Relaxed structures from a DFT study of the aqueous cleavage of the Ge-Si bond of GeH(OH)2-SiH3 (a cluster model of SiGe) by NH2O⁻; 3 further explicit waters

They can include metastable forms and fragments. Learned potentials proposed many of the starting structures.

The reactants' complex (1 Ge, 14 H, 1 N, 6 O and 1 Si atoms, charge -1, singlet), relaxed in B3LYP-D4 in a continuum of water:
23
pbc="F F F"
O -0.893 0.254 -0.431
Ge -0.274 -1.253 0.254
O 0.994 -0.758 1.492
Si 0.815 -2.569 -1.434
O 1.035 2.017 -0.57
N 2.083 1.472 0.231
O -1.172 0.266 -3.053
O -2.209 1.694 1.302
O -0.449 0.815 3.312
H 0.283 1.338 -0.517
H -1.333 -1.984 1.113
H 1.507 0.002 1.09
H -0.163 -3.06 -2.44
H 1.831 -1.73 -2.121
H 1.498 -3.742 -0.827
H 2.886 1.34 -0.392
H 2.354 2.211 0.887
H -1.089 0.241 -2.048
H -1.851 -0.391 -3.261
H -3.099 1.322 1.382
H -1.742 1.121 0.604
H -1.117 1.166 2.68
H 0.104 0.227 2.748

The products' complex (1 Ge, 14 H, 1 N, 6 O and 1 Si atoms, charge -1, singlet), relaxed in B3LYP-D4 in a continuum of water:
23
pbc="F F F"
O 1.409 0.248 -1.471
Ge 0.621 1.389 -0.304
O -0.784 0.7 0.432
Si -2.352 0.122 -2.942
O 1.896 1.728 0.99
N 2.227 0.569 1.778
O -0.852 0.697 3.079
O -0.946 -1.903 0.419
O 1.85 -1.887 0.414
H 1.602 -0.602 -1.019
H 0.5 2.736 -1.019
H -1.387 1.246 -2.99
H -2.967 -0.054 -4.283
H -1.649 -1.126 -2.559
H -3.416 0.419 -1.953
H 3.211 0.705 2.03
H 1.696 0.663 2.651
H -0.808 0.703 2.074
H -0.91 -0.889 0.383
H -0.58 -0.197 3.329
H -1.244 -2.174 -0.461
H 0.874 -2.016 0.453
H 2.008 -1.078 0.971

An intermediate (1 Ge, 14 H, 1 N, 6 O and 1 Si atoms, charge -1, singlet), relaxed in B3LYP-D4 in a continuum of water:
23
pbc="F F F"
O -0.251 -0.152 1.831
Ge 1.281 -0.221 0.777
O 1.362 1.758 0.903
Si 1.21 0.026 -1.613
O 1.163 -2.21 0.76
N 0.05 -2.732 0.029
O -0.588 3.216 -0.149
O -2.278 1.075 0.494
O -2.121 -1.291 -1.071
H -0.52 -1.059 2.047
H 2.586 -0.409 1.59
H 1.51 2.044 1.817
H 2.476 0.69 -2.033
H 0.089 0.892 -2.059
H 1.126 -1.268 -2.339
H -0.409 -3.406 0.651
H 0.441 -3.298 -0.732
H 0.175 2.688 0.238
H -1.588 0.632 1.051
H -1.329 -1.727 -0.656
H -1.804 1.868 0.157
H -0.374 3.314 -1.088
H -2.208 -0.432 -0.605

An intermediate (1 Ge, 14 H, 1 N, 6 O and 1 Si atoms, charge -1, singlet), relaxed in B3LYP-D4 in a continuum of water:
23
pbc="F F F"
O 1.51 1.181 -1.546
Ge -0.167 1.692 -1.254
O -1.132 0.329 -0.614
Si -0.691 -2.772 -1.71
O -0.201 2.986 0.021
N 0.493 2.679 1.241
O 1.943 -1.1 -0.152
O 1.071 0.078 2.157
O -1.701 -0.37 1.982
H 1.742 0.354 -1.041
H -0.767 2.381 -2.474
H -0.845 -0.578 -0.957
H -1.289 -2.766 -3.112
H 0.353 -3.858 -1.948
H -1.742 -3.651 -1.043
H 1.294 3.319 1.262
H -0.139 3.003 1.98
H 1.146 -1.546 -0.526
H 0.147 -0.242 2.254
H 1.639 -0.747 0.725
H 0.938 0.992 1.788
H -1.563 -0.09 1.044
H -2.04 -1.276 1.92
